HSE06 (partly with r²SCAN force constants) + T-matrix predicts that gallium on the carbon site in 3C-silicon carbide (charge +2, 3 unpaired electrons) (remark: not checked against measurements; the defect's scattering is probably a little low; a charged defect's resonance can depend on the cell's size; leaves out scattering by the defect's spin or reorientation; from a small supercell, whose images affect the defect strongly) has a lowest resonant phonon-scattering frequency (sharp or broad, from the scattering phase shifts) of 4.1 THz.
HSE06 (partly with r²SCAN force constants) + T-matrix predicts that the fluorine interstitial in zinc-blende boron nitride (charge +1) (remark: not checked against measurements; the defect's scattering is probably a little low; a charged defect's resonance can depend on the cell's size; from a small supercell, whose images affect the defect strongly) has a lowest resonant phonon-scattering frequency (sharp or broad, from the scattering phase shifts) of 4.0 THz.
PBEsol (partly with r²SCAN force constants) + T-matrix gives H on O's site in wurtzite BeO (space group P63mc) (charge +1) (remark: not checked against measurements; the defect's scattering is probably a little low; a charged defect's resonance can depend on the cell's size) a lowest resonant phonon-scattering frequency (sharp or broad, from the scattering phase shifts) of 6.6 THz.
PBEsol (partly with r²SCAN force constants) + T-matrix gives interstitial Zn in diamond-cubic Ge (space group Fd-3m) (neutral) (remark: not checked against measurements; from a small supercell, whose images affect the defect strongly; the host's gap nearly or wholly closes in this functional; sensitive to a small gap between the defect's levels) a lowest resonant phonon-scattering frequency (sharp or broad, from the scattering phase shifts) of 1.6 THz.
r²SCAN + T-matrix gives carbon on the oxygen site in corundum-type gallium oxide (charge -1, 1 unpaired electron) (remark: not checked against measurements; the defect's scattering is probably a little low; a charged defect's resonance can depend on the cell's size; leaves out scattering by the defect's spin or reorientation; the change in the bonds probably reaches beyond the atoms calculated) a lowest resonant phonon-scattering frequency (sharp or broad, from the scattering phase shifts) of 3.4 THz.
r²SCAN + T-matrix gives iron on the hafnium site in baddeleyite-type hafnium oxide (charge -2, 4 unpaired electrons) (remark: not checked against measurements; the defect's scattering is probably a little low; a charged defect's resonance can depend on the cell's size; leaves out scattering by the defect's spin or reorientation; the host's anharmonic force constants fit less well than usual) a lowest resonant phonon-scattering frequency (sharp or broad, from the scattering phase shifts) of 7.4 THz.
HSE06 (partly with r²SCAN force constants) + T-matrix predicts that the arsenic interstitial in beta-silicon nitride (charge +2, 1 unpaired electron) (remark: not checked against measurements; the defect's scattering is probably a little low; a charged defect's resonance can depend on the cell's size; leaves out scattering by the defect's spin or reorientation; this method makes the pure crystal's conductivity far too high; rough, as an atom is too loosely held to be harmonic) has a lowest resonant phonon-scattering frequency (sharp or broad, from the scattering phase shifts) of 1.6 THz.
r²SCAN + T-matrix predicts that the chlorine interstitial in cubic boron arsenide (charge +1) (remark: not checked against measurements; rough, as an atom is too loosely held to be harmonic) has a lowest resonant phonon-scattering frequency (sharp or broad, from the scattering phase shifts) of 1.9 THz.
r²SCAN + T-matrix predicts that a substitutional calcium dopant in diamond (carbon) (charge +2, 2 unpaired electrons) (remark: not checked against measurements; leaves out scattering by the defect's spin or reorientation; rough, as its spin state depends on the k-points) has a lowest resonant phonon-scattering frequency (sharp or broad, from the scattering phase shifts) of 4.5 THz.
HSE06 (partly with r²SCAN force constants) + T-matrix predicts that boron on the arsenic site in zinc-blende aluminum arsenide (charge -2) (remark: not checked against measurements; the defect's scattering is probably a little low; a charged defect's resonance can depend on the cell's size) has a lowest resonant phonon-scattering frequency (sharp or broad, from the scattering phase shifts) of 4.5 THz.
PBEsol (partly with r²SCAN force constants) + T-matrix gives antimony on the boron site in cubic boron phosphide (charge +2) (remark: not checked against measurements; from a small supercell, whose images affect the defect strongly) a lowest resonant phonon-scattering frequency (sharp or broad, from the scattering phase shifts) of 3.6 THz.
HSE06 (partly with r²SCAN force constants) + T-matrix gives phosphorus on the oxygen site in magnesium oxide (space group Fm-3m) (charge -1) (remark: not checked against measurements; the defect's scattering is probably a little low; a charged defect's resonance can depend on the cell's size) a lowest resonant phonon-scattering frequency (sharp or broad, from the scattering phase shifts) of 5.8 THz.